When a hexagonal W2ReC3(10-11) slab [P63/mmc, no. 194] is calculated with DFT (r2SCAN), the E_surf is 3.58 J m⁻².
We ran r²SCAN+rVV10 on a hexagonal WMoTe2Se2(10-13) slab [P-6m2, no. 187] (remark: may be polar) and found that its E_surf is 0.96 J m⁻².
When a tetragonal Tl2GaGe2Si2BO12(1 1 2) slab [I-4, no. 82] is calculated with DFT (r2SCAN) (remark: may be polar), the E_surf is 1.01 J m⁻².
We ran DFT (r2SCAN) on a tetragonal PdPt3S4(3 5 2) slab [P42/m, no. 84] (remark: may be polar) and found that its E_surf is 1.11 J m⁻².
We ran DFT (r2SCAN) on an orthorhombic CuSi2P3(1 1 0) slab [Cmc21, no. 36] and found that its E_surf is 0.76 J m⁻².
When the (311) surface of Gd2Ni2O7 [Fd-3m] is calculated with DFT (r2SCAN) (remark: may be polar), the E_surf is 1.63 J m⁻².
When a tetragonal SrAcGaTiO6(1 1 2) slab [P4/nmm, no. 129] is calculated with DFT (r2SCAN), the E_surf is 1.39 J m⁻².
We ran r²SCAN+rVV10 on a triclinic RbSbTeSe(1 2 0) slab [P1, no. 1] and found that its E_surf is 0.21 J m⁻².
We ran DFT (r2SCAN) on a tetragonal LiZnTiVN4(1 2 1) slab [I-4, no. 82] (remark: may be polar) and found that its E_surf is 1.88 J m⁻².
We ran DFT (r2SCAN) on a cubic TlIn2S4(2 1 0) slab [Fd-3m, no. 227] and found that its E_surf is 0.25 J m⁻².
When a tetragonal La2MoO6(1 1 4) slab [I41/acd, no. 142] is calculated with DFT (r2SCAN), the E_surf is 0.70 J m⁻².
We ran DFT (r2SCAN) on a hexagonal Ni5O4S(0001) slab [P63/mmc, no. 194] (differently terminated) (remark: may be polar) and found that its E_surf is 2.65 J m⁻².
We ran r²SCAN+rVV10 on a cristobalite-type BPO4(1 0 0) slab and found that its E_surf is 0.97 J m⁻².
We ran DFT (r2SCAN) on a hexagonal Au3Hg(10-10) slab [P63/mmc, no. 194] and found that its E_surf is 0.55 J m⁻².
We ran DFT (r2SCAN) on an orthorhombic Hf8O15(0 1 3) slab [Imm2, no. 44] and found that its E_surf is 1.34 J m⁻².
When a cubic Li12MgZn12In4Ge16(2 1 1) slab [I-43m, no. 217] is calculated with DFT (r2SCAN) (remark: perhaps lowered by a distortion), the E_surf is 0.64 J m⁻².
When a cubic Ti2WRe(1 1 0) slab [Fm-3m, no. 225] is calculated with DFT-PBEsol, the E_surf is 2.68 J m⁻².
When a hexagonal LaPt4Cu(11-21) slab [P-6m2, no. 187] is calculated with DFT (r2SCAN), the E_surf is 1.60 J m⁻².
When an orthorhombic Hf2O(0 1 1) slab [Pnnm, no. 58] is calculated with DFT (r2SCAN), the E_surf is 1.91 J m⁻².
We ran r²SCAN+rVV10 on a rhombohedral Bi4CoRh3Te4(3-1-21) slab [R3, no. 146] (ISPIN = 1) and found that its E_surf is 0.99 J m⁻².
We ran r²SCAN+D4 on a rhombohedral PtP2(01-12) slab [R-3m, no. 166] and found that its E_surf is 1.20 J m⁻².
We ran r²SCAN+rVV10 on a hexagonal CsMo3S3(10-10) slab [P63/m, no. 176] and found that its E_surf is 0.29 J m⁻².
When an orthorhombic GeAs(1 1 0) slab [Pbam, no. 55] is calculated with DFT (r2SCAN), the E_surf is 0.57 J m⁻².
We ran r²SCAN+rVV10 on a tetragonal Ga2GeSe(1 1 0) slab [I-42d, no. 122] and found that its E_surf is 0.76 J m⁻².